Calculated properties

At the r²SCAN level, alpha-ZnP<sub>2</sub> (+4.5% shear strain between [001] and [100]) shows a strain energy E<sub>s</sub> of 6.090 meV per atom and a shear stress component of 2.199 GPa.
At the PBEsol level, AlGaCdSSe<sub>3</sub> [No. 1] (+1% biaxial strain in the (001) plane) shows a strain energy E<sub>s</sub> of 0.613 meV per atom and an average of the two in-plane principal stresses (tension taken as positive) of 0.395 GPa.
At the r²SCAN level, ordered AlP<sub>0.5</sub>Sb<sub>0.5</sub> [No. 26] (+1.2% uniaxial strain along [001]) shows a strain energy E<sub>s</sub> of 1.502 meV per atom and a σ<sub>uniaxial</sub> (tensile > 0) of 1.627 GPa.
At the r²SCAN level, Cu2HgSiSeS2Te [Cm] (-1.5% uniaxial strain along [100], other dimensions held) shows a strain energy E<sub>s</sub> of 1.989 meV per atom and a σ<sub>uniaxial</sub> (tensile > 0) of -1.926 GPa.
According to r2SCAN+rVV10, SnS [No. 36] (-4.5% biaxial strain in the (001) plane, other dimensions held) has a strain energy E<sub>s</sub> of 32.56 meV per atom and an average of the two in-plane principal stresses (tension taken as positive) of -5.280 GPa.
At the PBEsol level, HfZrO4 [Pmn21] (-3% uniaxial strain along [100]) shows a strain energy E<sub>s</sub> of 8.131 meV per atom and a σ<sub>uniaxial</sub> (tensile > 0) of -8.949 GPa.
At the EAM (force field) level, Ag5Cu3 [P4/mmm] (-0.75% uniaxial strain along [110]) shows a strain energy E<sub>s</sub> of 0.120 meV per atom and a σ<sub>uniaxial</sub> (tensile > 0) of -0.347 GPa.
At the CHGNet 0.3.0+D3(BJ) (machine-learned potential) level, MoSSe [No. 8] (+0.75% biaxial strain in the (100) plane) shows a strain energy E<sub>s</sub> of 1.709 meV per atom and an average of the two in-plane principal stresses (tension taken as positive) of 1.843 GPa.
At the PET-OMat-S (machine-learned potential) level, ordered AlP<sub>0.5</sub>As<sub>0.5</sub> [No. 166] (+2.4% biaxial strain in the (0001) plane) shows a strain energy E<sub>s</sub> of 9.850 meV per atom and an average of the two in-plane principal stresses (tension taken as positive) of 3.702 GPa.
At the r²SCAN level, In<sub>2</sub>CaO<sub>4</sub> [No. 63] (+1.5% biaxial strain in the (100) plane) shows a strain energy E<sub>s</sub> of 5.733 meV per atom and an average of the two in-plane principal stresses (tension taken as positive) of 4.755 GPa.
At the PBEsol level, Ge<sub>2</sub>SiC [No. 25] (+3% biaxial strain in the (001) plane) (remark: doubtful: the k-mesh, or the interpolation on it, may be too coarse) shows a strain energy E<sub>s</sub> of 16.64 meV per atom and an average of the two in-plane principal stresses (tension taken as positive) of 5.431 GPa.
According to MS-PBEl, TlKSeS [No. 46] (+0.75% uniaxial strain along [010]) has a strain energy E<sub>s</sub> of 0.094 meV per atom and a σ<sub>uniaxial</sub> (tensile > 0) of 0.183 GPa.
According to r²SCAN, B-Ta<sub>2</sub>O<sub>5</sub> (-0.5% biaxial strain in the (001) plane) has a strain energy E<sub>s</sub> of 0.552 meV per atom and an average of the two in-plane principal stresses (tension taken as positive) of -1.489 GPa.
At the PET-OMat-S (machine-learned potential) level, EuOH [R-3m] (-4.5% biaxial strain in the (0001) plane) shows a strain energy E<sub>s</sub> of 38.38 meV per atom and an average of the two in-plane principal stresses (tension taken as positive) of -10.27 GPa.
According to PET-MAD-S 1.6 (machine-learned potential), Zn<sub>2</sub>Pd<sub>2</sub>La<sub>4</sub>BC [No. 139] (+2.4% uniaxial strain along [100], other dimensions held) has a strain energy E<sub>s</sub> of 3.798 meV per atom and a σ<sub>uniaxial</sub> (tensile > 0) of 2.167 GPa.
At the r2SCAN-L level, Si<sub>5</sub>C<sub>3</sub>Ge<sub>2</sub> [No. 119] (+0.8% biaxial strain in the (001) plane) (remark: doubtful) shows a strain energy E<sub>s</sub> of 0.785 meV per atom.
At the r²SCAN level, rock-salt CdS [No. 225] (+0.5% uniaxial strain along [110]) shows a strain energy E<sub>s</sub> of 0.094 meV per atom and a σ<sub>uniaxial</sub> (tensile > 0) of 0.488 GPa.
According to PET-OMAD-S (machine-learned potential), SnCu<sub>2</sub>Te<sub>3</sub> [No. 44] (+3% biaxial strain in the (010) plane) has a strain energy E<sub>s</sub> of 13.40 meV per atom and an average of the two in-plane principal stresses (tension taken as positive) of 2.471 GPa.
According to optB88-vdW, ZrSn<sub>2</sub>Se<sub>6</sub> [No. 148] (-3.6% biaxial strain in the (0001) plane) has a strain energy E<sub>s</sub> of 19.49 meV per atom and an average of the two in-plane principal stresses (tension taken as positive) of -3.518 GPa.
According to MACE-MPA-0 (machine-learned potential), β-W (+1% uniaxial strain along [110]) has a strain energy E<sub>s</sub> of 0.864 meV per atom and a σ<sub>uniaxial</sub> (tensile > 0) of 1.725 GPa.
At the PET-OMat-S (machine-learned potential) level, HfAg<sub>2</sub>LiNaS<sub>4</sub> [No. 111] (-2% biaxial strain in the (001) plane) shows a strain energy E<sub>s</sub> of 4.448 meV per atom and an average of the two in-plane principal stresses (tension taken as positive) of -1.471 GPa.
According to LDA, delafossite AlAgO<sub>2</sub> [No. 166] (+1% biaxial strain in the (0001) plane) has a strain energy E<sub>s</sub> of 2.204 meV per atom and an average of the two in-plane principal stresses (tension taken as positive) of 3.764 GPa.
According to PBEsol, Cs2Ga2BrCl5 [P1] (-1% biaxial strain in the (001) plane) has a strain energy E<sub>s</sub> of 0.381 meV per atom and an average of the two in-plane principal stresses (tension taken as positive) of -0.177 GPa.
According to r²SCAN, Si<sub>2</sub>CN<sub>4</sub> [No. 41] (-2.4% uniaxial strain along [100]) has a strain energy E<sub>s</sub> of 3.443 meV per atom and a σ<sub>uniaxial</sub> (tensile > 0) of -3.463 GPa.